Computed values

(110) slab in vacuum with 9 cation layers cleaved from bulk rock-salt GaN (space group Fm-3m), adsorbate-free by r2SCAN on r2SCAN+rVV10 geometries (remark: not checked against measurements) → relative energy of the parent bulk structure with respect to wurtzite (P63mc) 929.5 meV per cation